Simulation summary

DFT (PBEsol) run on ordered Hf0.5Zr0.5Mo2 (F-43m), at 5 gigapascals finished: lowest optical-branch frequency at the BZ center (negative for an imaginary mode) = 144.4 cm^-1